Computed values

| compound | space group | case | observed | method | remark | result |
|---|---|---|---|---|---|---|
| Sc$_2$Ni$_3$Si | P6$_3$/mmc | - | - | r2SCAN meta-GGA | - | formation energy -0.74 eV/atom |
| Ni$_2$SiO$_4$ spinel | - | Mg at the Ni position, 1 in 8 | - | r²SCAN+rVV10 | doubtful: it includes the strain energy of another functional's geometry | substitution energy -3.84 eV |
| Mg$_{14}$YSn | P-6m2 | neutral Mg-site vacancy (next to 10 Mg and 2 Y), 32-atom cell | - | HSE06 hybrid DFT | - | density of states within about 0.4 eV of the Fermi level 0.442 states/eV per atom |
| CuNiO$_2$ | C2/m | (100) surface plane, 12.1 Å film | CuNiO2 (phase not stated): band gap = 2.4 eV (sol-gel film on p-Si) | r²SCAN+rVV10 | doubtful | calculated band gap 0.54 eV |
| NbWCo$_4$ | P-3m1 | Zr at the Nb position, 1 in 6 | - | r²SCAN+SOC | - | density of states within about 0.4 eV of the Fermi level 1.415 states/eV per atom |
| ZrRuRh$_2$ | P4/mmm | - | - | mBEEF | - | density of states within about 0.4 eV of the Fermi level 0.939 states/eV per atom |
| SnSiGe$_2$ | Pmc2$_1$ | neutral Si antisite on the Sn site (site 2 of 2), 32-atom cell, from the pure elements | - | r2SCAN meta-GGA | - | formation energy -0.16 eV |
| BeCd$_3$Te$_2$Se$_2$ | Cmm2 | - | - | r2SCAN meta-GGA | - | formation energy -0.62 eV/atom |